Calculated properties

| Compound | Space group | Case | Functional | Remark | Principal ¹⁷O hyperfine value (smallest in size) [MHz] | Principal ¹⁷O hyperfine value (middle in size) [MHz] | Principal ¹⁷O hyperfine value (largest in size) [MHz] | Core-polarization part of the isotropic ¹⁷O hyperfine coupling [MHz] |
|---|---|---|---|---|---|---|---|---|
| α-Al₂O₃ | R3̄c | iridium atom occupying an aluminum lattice site, charge -3, spin 1/2, about C1 symmetry, nucleus: O with 4 Al at 1.79 to 2.08 Å, 2.84 Å from the atom with the most spin | HSE | this charge is never the stable one | -6.10 | -6.35 | -12.7 | 1.16 |
| zircon (ZrSiO₄) | - | fluorine–fluorine complex (F_{O}–F_{O}), charge +1, spin 1/2, about C2 symmetry, nucleus: O with 1 Si at 1.61 Å and 2 Zr at 2.14 to 2.20 Å, 2.14 Å from the atom with the most spin, mean of 2 alike | HSE | this charge is never the stable one | 0.15 | 9.01 | 9.33 | 1.47 |
| ordered Hf₀.₅Zr₀.₅O₂ | Pc | hydrogen–tantalum complex (Hᵢ–Ta_{Hf}), polar orthorhombic phase, Hf and Zr in alternate (001) planes, charge +1, spin 1/2, about C1 symmetry, nucleus: O with 1 Ta at 2.05 Å, 1 Zr at 2.15 Å, 1 Hf at 2.17 Å and 1 H at 2.18 Å, 2.05 Å from the atom with the most spin | HSE | this charge is never the stable one | -4.06 | 7.51 | 8.72 | 1.10 |
| bixbyite In₂O₃ | - | zirconium–magnesium complex (Zr_{In}–Mg_{In}), charge +1, spin 1/2, on the In site with 6 O at a mean 2.18 Å and the In site with 6 O at a mean 2.19 Å, about C1 symmetry, nucleus: O with 4 In at 2.13 to 2.32 Å, 2.66 Å from the atom with the most spin | HSE | - | 3.37 | 3.80 | -56.4 | 17.4 |